At the r2SCAN level, CaSnSr [No. 62] shows an average Sr Bader charge of 1.32 e, an average Ca Bader charge of 1.30 e and an average Sn Bader charge of -2.62 e.
At the r2SCAN level, Li4PuS8Sc3 [No. 166] shows an average Li Bader charge of 0.91 e, an average Sc Bader charge of 1.88 e, an average Pu Bader charge of 1.79 e and an average S Bader charge of -1.38 e.
At the r2SCAN level, CaAuGa3 [Cmcm] shows an average Ca Bader charge of 1.43 e, an average Au Bader charge of -1.31 e and an average Ga Bader charge of -0.04 e.
According to r2SCAN, Ba7Ge3N2 [No. 65] has an average Ba Bader charge of 1.18 e, an average Ge Bader charge of -1.52 e and an average N Bader charge of -1.85 e.